Relaxed structures from a DFT study of As on Al's site at the As core of the 90° Shockley partial in AlAs (F-43m)

They can include metastable forms and reference structures, such as a clean host or a free molecule. Learned potentials proposed many of the starting structures, and made any amorphous part.

The defect in the dipole's cell (Al287As289, charge +1, net moment 1 μB), relaxed in r2SCAN:
576
Lattice="19.6482 -19.728 0.0167 22.0094 19.728 -0.0284 0 0 16.0645" pbc="T T T"
Al 22.733 -16.026 0.012
As 15.68 -13.555 0.009
Al 18.008 -12.732 0.009
As 10.991 -10.263 0.022
As 17.979 -10.268 0.006
Al 27.202 -9.466 0.003
Al 20.301 -9.45 0.005
As 20.341 -6.986 0.003
As 27.226 -7.007 0.012
Al 22.656 -6.158 0.004
Al 8.613 -6.123 0.017
As 36.281 -3.798 -0.004
As 8.519 -3.667 0.017
As 22.789 -3.694 -0.001
As 29.61 -3.744 0.034
Al 3.816 -2.863 0.009
Al 18.209 -2.867 0
Al 25.103 -2.854 0.002
Al 1.101 0.417 0.012
Al 7.93 0.4 0.037
As 35.474 2.834 0.008
As 21.198 2.878 -0.005
Al 23.525 3.719 -0.007
Al 37.802 3.712 -0.016
Al 16.69 3.755 -0.001
As 30.654 6.117 0.038
As 16.757 6.198 0.009
As 23.638 6.175 -0.001
Al 19.053 7.001 0.002
Al 25.967 6.992 0.005
Al 32.991 6.977 0.004
As 12.162 9.413 0.002
As 19.07 9.454 0.009
As 26.003 9.454 0.001
Al 14.466 10.207 0.033
Al 21.371 10.284 -0.002
Al 28.33 10.283 0.012
As 21.326 12.743 -0.007
As 28.301 12.747 -0.006
Al 16.736 13.482 0.005
Al 23.635 13.569 -0.011
As 23.513 16.028 -0.024
Al 18.889 16.831 -0.022
Al 29.518 -6.2 0.08
As 3.436 -0.416 0.07
Al 30.637 3.636 0.097
As 14.445 12.656 0.092
Al 31.928 -3.011 0.242
Al 13.978 0.614 0.251
As 32.478 -0.607 0.746
Al 11.653 0.602 1.359
As 34.78 -0.616 1.751
As 12.26 -3.575 1.857
As 28.852 -0.469 1.944
Al 24.37 0.435 1.936
As 10.97 2.93 1.92
As 16.976 -16.842 2.012
Al 19.292 -16.014 2.017
As 19.173 -13.557 2.015
As 26.064 -13.529 1.991
Al 14.481 -12.756 2.019
Al 21.485 -12.738 2.013
As 14.477 -10.276 2.013
As 21.45 -10.278 2.01
As 28.336 -10.282 2
Al 23.753 -9.451 2.013
Al 30.65 -9.535 2.017
Al 9.831 -9.395 2.034
Al 16.814 -9.445 2.016
As 30.651 -7.099 2.034
As 16.857 -6.976 2.019
As 23.784 -6.992 2.009
As 9.844 -6.904 2.022
Al 19.192 -6.158 2.013
Al 26.086 -6.181 2.014
Al 12.194 -6.058 1.952
As 5.032 -3.669 2.025
As 19.33 -3.695 2.018
As 26.194 -3.72 2.002
Al 35.155 -3.046 2.02
Al 21.665 -2.856 2.004
Al 28.495 -2.922 2.028
Al 14.702 -2.815 1.985
As 22.024 -0.407 1.986
Al 17.547 0.409 2.032
Al 39.322 0.435 1.968
As 4.225 2.868 1.998
As 17.771 2.87 2.008
As 24.697 2.882 1.991
Al 34.202 3.593 2.02
Al 6.489 3.749 1.962
Al 20.071 3.706 2.009
Al 27.061 3.687 2.001
Al 13.236 3.787 1.971
As 34.151 6.087 2.003
As 13.299 6.226 2.009
As 20.181 6.165 2.01
As 27.144 6.153 2.008
Al 8.712 7.001 1.958
Al 15.607 6.981 2.017
Al 22.489 7.002 2.009
Al 29.489 6.967 2.049
As 15.616 9.427 2.037
As 22.524 9.463 2.008
As 29.518 9.451 2.021
Al 17.913 10.25 2.018
Al 24.842 10.292 2.008
As 17.875 12.705 2.023
As 24.812 12.756 2.001
Al 20.165 13.548 2.005
Al 27.134 13.595 2.004
As 20.039 16.007 1.988
Al 22.328 16.85 1.983
As 21.988 19.304 1.984
Al 32.94 -6.307 2.133
Al 7.359 -2.791 2.059
As 15.274 -0.421 2.063
Al 4.644 0.422 2.053
As 7.023 -0.343 2.178
As 31.768 2.787 2.154
As 32.895 -3.872 2.271
Al 31.082 0.421 2.478
As 11.796 -0.388 3.675
Al 11.203 -2.76 3.927
As 38.115 -0.423 3.917
Al 27.7 0.427 3.896
Al 35.742 0.423 3.888
Al 9.866 3.777 3.949
As 20.441 -16.852 4.023
Al 22.744 -16.026 4.026
As 15.678 -13.563 4.022
As 22.628 -13.569 4.021
Al 18.006 -12.738 4.021
Al 24.926 -12.748 4.014
As 10.994 -10.272 4.035
As 17.979 -10.276 4.019
As 24.882 -10.294 4.015
Al 20.3 -9.455 4.018
Al 27.182 -9.5 4.008
Al 13.319 -9.397 4.014
As 27.183 -7.058 4.013
As 20.34 -6.994 4.016
As 13.339 -6.908 3.993
Al 29.494 -6.339 4.028
Al 22.651 -6.16 4.012
Al 15.698 -6.12 4.025
Al 8.687 -6.005 4.034
As 29.493 -3.919 4.008
As 36.286 -3.773 4.05
As 15.803 -3.654 4.035
As 22.784 -3.7 4.009
As 8.715 -3.489 4.038
Al 3.795 -2.872 4.024
Al 25.096 -2.871 4.003
Al 18.183 -2.85 4.022
As 3.442 -0.421 4.016
As 25.403 -0.418 3.975
Al 1.124 0.423 3.997
Al 14.092 0.389 4.038
Al 20.919 0.425 4.027
As 28.216 2.846 4.031
As 14.326 2.863 3.966
As 21.213 2.877 4.012
As 35.453 2.863 4.008
As 7.564 3.012 3.996
Al 16.624 3.684 4.007
Al 23.539 3.715 4.003
Al 37.798 3.705 3.986
As 16.725 6.145 4.023
As 9.858 6.226 3.959
As 23.652 6.178 4.011
Al 12.155 7.006 4.01
Al 19.027 6.97 4.017
Al 25.981 7.005 4.014
Al 32.994 6.967 4.018
As 12.152 9.447 4.021
As 19.057 9.428 4.021
As 26.026 9.476 4.012
Al 21.359 10.269 4.016
Al 28.357 10.323 4.021
As 21.319 12.729 4.012
As 28.363 12.809 4.007
Al 16.727 13.498 4.036
Al 23.626 13.559 4.006
As 23.498 16.017 3.993
Al 18.885 16.852 3.986
As 18.581 -0.409 4.079
Al 30.624 3.635 4.149
As 30.651 6.114 4.082
Al 14.467 10.202 4.05
As 14.453 12.64 4.096
Al 31.703 -3.039 4.27
Al 8.046 0.611 4.27
As 31.19 -0.622 4.802
Al 10.368 0.6 5.382
As 28.877 -0.611 5.775
As 34.808 -0.48 5.926
Al 39.303 0.423 5.935
As 10.98 2.935 5.936
As 16.957 -16.851 6.024
Al 19.28 -16.025 6.029
As 19.164 -13.565 6.032
As 26.061 -13.528 6.036
Al 14.516 -12.718 6.03
Al 21.478 -12.747 6.029
As 21.441 -10.286 6.028
As 28.337 -10.282 6.014
As 14.493 -10.249 6.018
Al 23.744 -9.461 6.018
Al 30.644 -9.513 6.042
Al 9.832 -9.399 6.042
Al 16.827 -9.437 6.026
As 30.647 -7.071 6.048
As 16.869 -6.976 6.02
As 23.767 -7.005 6.021
As 9.843 -6.908 6.038
Al 19.201 -6.158 6.023
Al 26.069 -6.21 6.009
Al 12.191 -6.058 6.021
As 26.153 -3.759 6.018
As 5.009 -3.7 6.024
As 19.339 -3.7 6.019
As 12.25 -3.571 6.022
Al 28.456 -3.026 5.99
Al 21.671 -2.861 6.018
Al 35.131 -2.942 6.037
Al 7.323 -2.808 6.029
As 22.04 -0.415 6.026
Al 24.353 0.448 6.001
As 4.216 2.874 6.024
As 17.747 2.865 6.02
As 24.682 2.893 6.019
Al 6.489 3.749 6.029
Al 13.268 3.721 5.982
Al 20.061 3.695 6.016
Al 27.033 3.71 6.018
As 13.292 6.177 6.004
As 20.175 6.157 6.023
As 27.136 6.171 6.029
As 34.198 6.166 6.025
Al 8.714 6.996 5.978
Al 15.596 6.966 6.032
Al 22.486 6.991 6.019
As 22.521 9.452 6.022
As 29.513 9.467 6.036
Al 17.912 10.235 6.03
Al 24.839 10.278 6.02
As 17.879 12.687 6.031
As 24.803 12.74 6.013
Al 20.163 13.553 6.017
Al 27.124 13.573 6.01
As 20.039 16.016 5.997
Al 22.33 16.857 5.999
As 22.003 19.316 5.972
Al 32.947 -6.298 6.11
Al 14.663 -2.793 6.062
As 6.749 -0.41 6.102
Al 4.476 0.412 6.062
Al 17.378 0.418 6.072
Al 34.278 3.704 6.051
Al 29.477 6.99 6.065
As 15.611 9.415 6.054
As 32.912 -3.859 6.195
As 14.994 -0.347 6.186
As 31.945 2.839 6.173
Al 32.598 0.464 6.484
As 10.222 -0.405 7.681
Al 10.838 -2.785 7.936
Al 27.94 0.426 7.911
Al 35.966 0.403 7.885
As 20.432 -16.854 8.04
Al 22.732 -16.026 8.043
As 15.681 -13.555 8.042
As 22.631 -13.563 8.038
Al 18.008 -12.732 8.042
Al 24.92 -12.707 8.028
As 17.978 -10.268 8.039
As 24.893 -10.254 8.028
Al 27.2 -9.466 8.014
Al 13.327 -9.424 8.032
Al 20.3 -9.45 8.036
As 13.368 -6.951 8.008
As 20.338 -6.986 8.037
As 27.22 -7.006 8.018
Al 22.652 -6.157 8.028
Al 29.508 -6.191 8.004
Al 8.613 -6.123 8.049
Al 15.718 -6.145 8.031
As 36.278 -3.797 8.025
As 8.519 -3.667 8.05
As 15.852 -3.69 8.027
As 22.788 -3.693 8.03
As 29.608 -3.737 8.033
Al 3.816 -2.863 8.041
Al 18.209 -2.867 8.031
Al 25.102 -2.851 8.01
As 18.584 -0.425 8.025
As 25.56 -0.411 7.951
As 38.265 -0.434 7.974
Al 1.101 0.417 8.044
Al 20.899 0.427 8.013
As 35.475 2.834 8.041
As 7.628 2.877 8.01
As 21.199 2.877 8.027
As 28.246 2.862 8.006
As 14.406 3.014 8.016
Al 23.525 3.718 8.025
Al 37.802 3.712 8.017
Al 9.884 3.76 7.95
Al 16.69 3.754 8.031
As 9.854 6.208 7.981
As 16.757 6.198 8.04
As 23.638 6.175 8.032
Al 12.161 6.973 8.013
Al 19.053 7.001 8.034
Al 25.967 6.992 8.038
Al 32.991 6.978 8.036
As 12.157 9.423 8.021
As 19.07 9.453 8.04
As 26.003 9.454 8.034
Al 21.371 10.284 8.03
Al 28.33 10.283 8.045
As 21.326 12.743 8.026
As 28.302 12.747 8.027
Al 16.728 13.483 8.032
Al 23.635 13.569 8.021
As 23.513 16.028 8.008
Al 18.888 16.83 8.009
As 10.991 -10.263 8.055
As 3.436 -0.416 8.103
Al 7.93 0.4 8.07
Al 30.637 3.639 8.131
As 30.654 6.119 8.071
Al 14.464 10.208 8.064
As 14.432 12.657 8.106
Al 31.927 -3.009 8.252
Al 13.978 0.614 8.283
As 32.48 -0.607 8.771
Al 11.652 0.602 9.392
As 34.78 -0.613 9.782
As 12.26 -3.575 9.89
As 16.977 -16.841 10.045
Al 19.293 -16.013 10.049
As 19.174 -13.556 10.047
As 26.063 -13.527 10.021
Al 21.486 -12.737 10.044
As 14.477 -10.276 10.046
As 21.451 -10.276 10.043
As 28.332 -10.283 10.02
Al 30.647 -9.567 10.048
Al 23.756 -9.453 10.037
Al 16.814 -9.445 10.049
As 30.679 -7.109 9.953
As 23.783 -6.993 10.04
Al 19.192 -6.157 10.046
Al 26.074 -6.158 9.987
Al 12.194 -6.058 9.985
As 26.181 -3.709 10.028
Al 35.161 -3.041 10.05
Al 21.664 -2.855 10.034
Al 28.477 -2.927 10.006
Al 14.702 -2.815 10.017
As 28.852 -0.476 9.975
As 22.023 -0.407 10.018
Al 24.368 0.435 9.964
Al 39.322 0.435 10
As 4.225 2.869 10.03
As 10.97 2.931 9.952
As 17.771 2.87 10.039
As 24.696 2.881 10.024
Al 6.489 3.75 9.994
Al 20.071 3.706 10.04
Al 27.061 3.685 10.035
Al 13.236 3.789 10.003
As 34.15 6.086 10.035
As 13.298 6.228 10.038
As 20.181 6.165 10.042
As 27.144 6.152 10.042
Al 8.713 6.994 9.988
Al 15.608 6.98 10.048
Al 22.489 7.002 10.041
As 22.525 9.463 10.04
Al 17.914 10.25 10.049
Al 24.842 10.292 10.04
As 17.871 12.705 10.05
As 24.813 12.756 10.033
Al 20.163 13.548 10.035
Al 27.135 13.596 10.037
As 20.038 16.007 10.019
Al 22.328 16.851 10.015
As 21.988 19.305 10.016
Al 14.481 -12.757 10.052
Al 9.831 -9.395 10.067
As 16.857 -6.976 10.053
As 9.844 -6.904 10.055
As 5.032 -3.669 10.058
As 19.33 -3.695 10.05
Al 7.359 -2.791 10.091
As 15.274 -0.421 10.095
Al 4.644 0.422 10.086
Al 17.547 0.409 10.064
Al 34.202 3.591 10.052
Al 29.489 6.966 10.082
As 15.617 9.427 10.066
As 29.518 9.45 10.054
Al 32.973 -6.293 10.161
As 7.023 -0.342 10.211
As 31.767 2.782 10.187
As 32.894 -3.866 10.29
Al 31.085 0.412 10.505
As 11.796 -0.388 11.707
As 38.115 -0.423 11.949
Al 27.698 0.417 11.929
Al 35.743 0.423 11.92
Al 24.93 -12.746 12.046
As 24.885 -10.283 12.047
Al 27.199 -9.533 12.04
Al 13.318 -9.398 12.046
As 27.107 -7.062 12.034
As 20.344 -6.993 12.049
As 13.339 -6.909 12.025
Al 22.654 -6.156 12.046
As 29.484 -3.877 12.04
As 22.782 -3.699 12.042
Al 25.089 -2.865 12.036
Al 11.203 -2.76 11.96
As 3.442 -0.42 12.048
As 25.399 -0.416 12.008
Al 1.125 0.424 12.029
As 14.327 2.863 11.996
As 21.212 2.877 12.044
As 35.454 2.862 12.04
As 7.563 3.013 12.028
Al 16.624 3.684 12.039
Al 23.538 3.715 12.036
Al 37.799 3.705 12.018
Al 9.866 3.775 11.981
As 9.858 6.227 11.992
As 23.652 6.177 12.044
Al 12.157 7.001 12.041
Al 19.028 6.97 12.049
Al 25.98 7.005 12.046
As 26.026 9.476 12.045
Al 21.359 10.269 12.048
As 21.318 12.729 12.042
As 28.363 12.809 12.04
Al 23.625 13.559 12.038
As 23.498 16.017 12.025
Al 18.885 16.852 12.018
As 20.443 -16.849 12.055
Al 22.746 -16.024 12.058
As 15.679 -13.563 12.054
As 22.631 -13.564 12.053
Al 18.007 -12.738 12.054
As 10.993 -10.273 12.067
As 17.981 -10.275 12.052
Al 20.302 -9.454 12.05
As 29.51 -6.352 12.059
Al 15.698 -6.12 12.058
Al 8.687 -6.005 12.066
As 36.285 -3.774 12.081
As 15.803 -3.654 12.068
As 8.715 -3.489 12.07
Al 3.795 -2.872 12.056
Al 18.183 -2.849 12.055
As 18.581 -0.409 12.112
Al 14.093 0.389 12.07
Al 20.918 0.425 12.059
As 28.215 2.836 12.065
As 16.725 6.144 12.054
As 30.65 6.11 12.114
Al 32.993 6.965 12.051
As 12.156 9.448 12.052
As 19.057 9.428 12.052
Al 14.475 10.197 12.082
Al 28.357 10.323 12.053
As 14.455 12.636 12.128
Al 16.734 13.498 12.067
Al 30.622 3.631 12.181
Al 31.741 -3.052 12.303
Al 8.046 0.612 12.303
As 31.19 -0.642 12.828
Al 10.367 0.6 13.413
As 28.874 -0.634 13.805
As 34.808 -0.481 13.958
Al 24.351 0.447 14.037
Al 39.303 0.424 13.968
As 10.981 2.935 13.968
Al 13.268 3.72 14.013
Al 20.061 3.695 14.048
Al 27.032 3.708 14.05
As 13.293 6.176 14.035
Al 8.715 6.99 14.013
As 24.803 12.74 14.044
Al 20.165 13.553 14.048
Al 27.123 13.573 14.042
As 20.039 16.016 14.029
Al 22.33 16.858 14.031
As 22.004 19.317 14.004
As 16.958 -16.851 14.056
Al 19.281 -16.024 14.062
As 19.166 -13.564 14.064
As 26.061 -13.526 14.07
Al 14.514 -12.72 14.063
Al 21.48 -12.746 14.063
As 14.493 -10.25 14.05
As 21.443 -10.284 14.06
As 28.335 -10.282 14.058
Al 30.65 -9.556 14.083
Al 23.748 -9.464 14.059
Al 9.832 -9.399 14.074
Al 16.827 -9.438 14.058
As 16.869 -6.976 14.052
As 23.774 -7.007 14.053
As 9.843 -6.908 14.07
Al 19.201 -6.158 14.056
Al 26.069 -6.192 14.096
Al 12.191 -6.059 14.054
As 26.143 -3.753 14.056
As 5.009 -3.7 14.056
As 19.339 -3.7 14.051
As 12.25 -3.572 14.054
Al 28.445 -3.044 14.079
Al 21.671 -2.86 14.054
Al 35.139 -2.941 14.073
Al 7.323 -2.808 14.061
Al 14.663 -2.793 14.094
As 6.749 -0.409 14.134
As 22.039 -0.415 14.059
Al 4.476 0.412 14.094
Al 17.378 0.418 14.105
As 4.216 2.875 14.056
As 17.747 2.865 14.052
As 24.681 2.892 14.051
Al 6.489 3.749 14.062
Al 34.276 3.699 14.082
As 20.175 6.157 14.056
As 27.135 6.169 14.06
As 34.197 6.162 14.058
Al 15.597 6.964 14.064
Al 22.486 6.991 14.051
Al 29.477 6.988 14.097
As 15.614 9.414 14.088
As 22.521 9.453 14.054
As 29.513 9.465 14.068
Al 17.914 10.235 14.062
Al 24.839 10.279 14.052
As 17.88 12.687 14.063
As 30.701 -7.108 14.21
Al 32.994 -6.29 14.157
As 32.917 -3.859 14.241
As 14.994 -0.347 14.218
As 31.942 2.827 14.202
Al 32.596 0.451 14.52
As 10.222 -0.405 15.712
Al 35.965 0.402 15.92
As 13.368 -6.952 16.04
Al 10.838 -2.785 15.968
As 25.558 -0.414 15.985
As 38.264 -0.433 16.006
Al 20.899 0.427 16.046
Al 27.937 0.422 15.95
As 7.628 2.877 16.043
As 28.245 2.86 16.034
As 14.406 3.014 16.048
Al 9.883 3.759 15.983
As 9.855 6.207 16.016
Al 12.163 6.966 16.047
As 20.432 -16.854 16.072
As 22.631 -13.563 16.071
Al 24.92 -12.707 16.065
As 24.894 -10.254 16.067
Al 13.326 -9.424 16.064
Al 15.718 -6.145 16.063
As 15.852 -3.689 16.059
As 18.584 -0.425 16.058
